Calculated properties

At the rev-vdW-DF2//r2SCAN+rVV10 level, the reaction Br(g) → Br(surface) on initially bare Mo(100), after adsorbing 5.1 Br per nm² (0.79 nm² cell) (remark: r2SCAN+rVV10 missed its lab check; r2SCAN+rVV10's magnetism here may be an artefact) shows an integral reaction energy at this coverage, averaged from zero coverage of -4.19 eV.
According to r2SCAN, Ca on Al's site next to a vacancy of Al in alpha-Al2O3 [R-3c] (in its lowest form at each charge) (remark: not checked against measurements) has a relaxation volume of the defect with charge -3, electron chemical potential at the VBM of 18.1 Å^3 and a relaxation volume (charge state -3, electron reservoir at the CBM) of -5.7 Å^3.
According to CCSD(T)//ωB97X-D3(BJ), the gas-phase ion-pair formation e⁻ + BMe2(OPh) → BMe2⁺ + OPh⁻ + e⁻ (remark: not checked against measurements) has a thermochemical onset at 0 K of 8.93 eV.
At the HSE06-D3(BJ)//r2SCAN+rVV10 level, the etch step (*Ge)2(*SiH)Ge• + Br2(g) → (*Ge)2(*SiH)GeBr + Br(g) (the dangling bond taking Br from Br2) on (2×1) Si0.5Ge0.5(100) with one hydrogen atom chemisorbed on each atom of the surface dimers (lateral cell size: 1.22 nm²) (remark: its k-points omit Γ, so the gap may be too wide; one random arrangement of the alloy) shows a calculated band gap of the thin slab before the reaction step, including surface states of 1.24 eV, a highest occupied level of the slab relative to the vacuum level before reaction of -5.15 eV and a slab LUMO energy vs. vacuum before the reaction step of -3.92 eV.
At the r2SCAN ΔSCF on r2SCAN+rVV10 geometries level, a C atom (in C6H16HfN2; bonded to 3 H and C; one of 2 alike) of the adsorbed product of the step O-H* + O-Hf(NEtMe)3* → (O)2Hf(NEtMe)2* + HNEtMe (earlier: Hf(NEtMe)4 binds at O-H and loses NEtMe as HNEtMe) on amorphous Ta2O5 surface with OH at an areal density of 4.7 nm⁻² (adsorbed at an areal density of 0.79/nm²) (remark: not checked against measurements; one small patch, and a learned potential made the glass; the surface is metastable, as it has a lower form; the product may have lower forms) shows a C 1s CLS (ref.: C bonded to 3 H and 1 C in gaseous Hf(NMeEt)4) of -0.69 eV, an initial-state part of the C 1s binding-energy shift relative to C bonded to 3 H and C in gas-phase Hf(NEtMe)4 of 0.07 eV and a ΔEFS(C 1s) vs. C(3 H, C) in Hf(NEtMe)4(g) of -0.76 eV.
At the HSE06 level, a nearest-neighbor B_Si–S_C pair in 4H-CSi (4H polytype, charge 0, spin 1/2, on the hexagonal site of C and the hexagonal site of Si, about Cs symmetry, nucleus: Si with 3 C at 1.83 to 1.84 Å and 1 S at 2.23 Å, with the most spin) (remark: the cell is far too small for this state; sensitive to the k-mesh) shows a ∫(ρ↑ − ρ↓) dV over the atom's Voronoi cell of 0.127 electrons, a l = 0 projected spin population in the atom's PAW sphere of 0.004 electrons, a PAW-sphere p spin population of the atom of 0.043 electrons and an atomic d spin population ρd (PAW sphere) of 0.009 electrons.
At the HISS + one-dimensional multiphonon theory with HSE06 coupling level, the point defect Nb_In in InP (total magnetization (μB): 1 for q = +1, 2 for q = 0) (remark: from an extrapolated curve; other routes probably dominate; such values missed their lab check badly, and real capture can be far faster) shows a direct nonradiative multiphonon hole capture cross section at room temperature, initial charge state 0 of 9.2e-22 cm².
At the r2SCAN+rVV10 with HSE06 band edges level, Bi on Al's site in Al2SbAs [P-4m2] (an ordered alloy) (remark: spin-orbit coupling matters here, and is left out; a charge may not be stable) shows a (2+/+) defect level above the top of the valence band of 0.13 eV and a (2+/+) defect level below the bottom of the conduction band of 1.21 eV.
According to HISS + one-dimensional multiphonon theory with HSE06 coupling, a nearest-neighbor S_N–Sn_Ga pair in GaN (spin state with total moment 0 μB for defect charge +2 and 1 μB for defect charge +1, metastable form of the defect at charge +2) (remark: the pair isn't bound at some charges; from an extrapolated curve; near or past the s-wave limit, so it only shows fast capture; such values missed their lab check badly, and real capture can be far faster) has an electron capture cross section by direct multiphonon emission at room temperature for the defect in charge state +2 of 1.3e-12 cm².
At the r2SCAN+rVV10//rev-vdW-DF2 level, H/Mo3Si(110) (adatom, Si-terminated surface, preadsorbed C at 11.1 nm⁻²) (periodic surface cell of 1.35 square nanometres) (remark: the same calculation in rev-vdW-DF2 missed its lab check on clean surfaces; the surface itself rearranges; the layer rearranges into a lower form than its reference; may include a further rebuilding of the surface) shows an E_form (ref. H2(g)) of -0.44 eV and an E_ads − E_ads(clean surface), positive if weaker of -0.30 eV.
According to PBEsol, the band of the torsion of CH3 bonded to N (mixed with the motion of the slab's own bonds; 3 modes per cell) at the reacting site after the step HfCp(NMe2)3 → Hf(C5H5)(NMe2)2* + NMe2* on bare p(2x2) Si(100) slab with buckled Si–Si dimers (slab model with a cell area of 1.2 nm²) (remark: the product may have lower forms; less sure, as it couples to atoms that were held) has an intensity-weighted harmonic frequency ΣI_iω_i/ΣI_i of 345 cm^-1.
At the r2SCAN-D4/SMD//B3LYP-D4 level, the aqueous cleavage of the Si-Ge bond of Si(GeH3)(OH)2-GeH3 (a cluster model of SiGe) by HF (6 further explicit waters, etchant at 1 mol/L, associative path) (remark: this method missed its lab check; the change with temperature is unreliable; ωB97M-V's barriers for Ge and SiGe are far above those from measured etch rates) shows a decadic logarithm of the Eyring–Polanyi rate per bond in s⁻¹ at 80 °C with etchant at 1 mol dm⁻³ of 3.9.